DFT results

orthorhombic CoFeNi6 (No. 63) by r2SCAN -> net moment 1.17 μB/atom
CoFe (Pnma), on the lattice of CoRh by r2SCAN -> net moment 2.37 μB/atom; vs experiment: unstrained CoFe (Pm-3m): saturation moment per atom 2.42 μB (ordered alloy)
Ti5Co4Ag (P4/mmm), +1.5% uniaxial strain along [110] by PBEsol (remark: doubtful) -> net moment 0.25 μB/atom
O'3-NaNiO2, under biaxial strain of -0.75% in the (001) plane by LDA -> net moment 0.25 μB/atom
VAg3 (I4/mmm) by LDA (remark: not the ground state) -> net moment 0.60 μB/atom
monoclinic MnSe4W (No. 13) by PBEsol -> net moment 0.26 μB/atom
tetragonal CuNi4Pt3 (No. 139), 15 GPa by HSE06 (remark: doubtful) -> net moment 0.52 μB/atom
CoNiAl4O8 (F-43m) by HSE06 (remark: not the ground state) -> net moment 0.36 μB/atom
MnAlPb (P4/nmm) by WC -> net moment 0.73 μB/atom
orthorhombic Fe5SiZn2 (No. 65) by HSE06 (remark: not the ground state) -> net moment 1.33 μB/atom
orthorhombic F8InLi2Ni (No. 65), 3 GPa by HSE12 -> net moment 0.08 μB/atom
tetragonal AgAl3Co3 (No. 107), lattice fixed to that of Co3AgCu3 by r2SCAN -> net moment 0.54 μB/atom
MnPdNi (C2/m) by r2SCAN -> net moment 1.65 μB/atom
SrCrS2 (P4/nmm), on the lattice of BaCrS2 by PBEsol -> net moment 0.99 μB/atom
Ruddlesden–Popper O7Ru2Sr3 (No. 139) by r2SCAN -> net moment 0.34 μB/atom
tetragonal GeLaMn2Si (No. 107), under biaxial strain of +1.5% in the (001) plane by PBEsol+SOC -> net moment 0.71 μB/atom
orthorhombic ordered MnCl0.5I2.5 (No. 38) by rev-vdW-DF2 -> net moment 1.00 μB/atom
orthorhombic Ag2Co5Ir (No. 38), uniaxially strained by +0.5% along [001] by PBEsol -> net moment 1.22 μB/atom
tetragonal Ir5MnV4 (No. 123) by r2SCAN -> net moment 0.75 μB/atom
orthorhombic CoCu3Ni4 (No. 65) by r²SCAN+rVV10 -> net moment 0.53 μB/atom
hexagonal Mo3Ni2O8 (No. 186), uniaxially strained by -1% along [0001] by PBEsol (remark: doubtful: a label or description may not fit the structure that was computed) -> net moment 0.30 μB/atom
tetragonal Ce3NZn (No. 123), lattice fixed to that of La3ZnN by HSE06 -> net moment 0.61 μB/atom
W2VSnS8 (Imm2), -1.5% biaxial strain in the (010) plane by HSE06+D3(BJ) (remark: doubtful: the cells may be in different spin or electronic states, so their differences needn't come from the stated change) -> net moment 0.10 μB/atom
Rh2CoAl2 (I4/mmm) by PBEsol -> net moment 0.44 μB/atom